Task: estimate the PBEsol result for half-Heusler ZrPdSn (under biaxial strain of +1.5% in the (111) plane, other dimensions fixed).
Answer: ΔE vs. the undeformed cell 8.598 meV atom⁻¹ and average in-plane stress (σxx + σyy)/2 (tensile > 0) 4.328 GPa

Q: What does PBE give for α-quartz SiO2 in P3221 (+1% biaxial strain in the (0001) plane)?
A: The ΔE vs. the undeformed cell is 0.682 meV atom⁻¹ and the average in-plane stress (σxx + σyy)/2 (tensile > 0) is 0.821 GPa.

Q: What does PET-OMAD-S (machine-learned potential) give for ordered ZrTa0.5Nb0.5Si2 in P2/m (under biaxial strain of +2% in the (100) plane, other dimensions fixed)?
A: The ΔE vs. the undeformed cell is 11.54 meV atom⁻¹ and the average in-plane stress (σxx + σyy)/2 (tensile > 0) is 5.134 GPa.

Task: estimate the r2SCAN result for ScCu2InO4 in P-3m1 (-3% biaxial strain in the (0001) plane) (remark: doubtful).
Answer: ΔE vs. the undeformed cell 18.20 meV atom⁻¹